formula, symmetry, system, functional, remark, surface energy per unit area [J m-2]
WV2O6, P42/mnm, "(001) surface, 12.9 Å film", BEEF-vdW, doubtful: it includes the strain energy of another functional's geometry, 1.25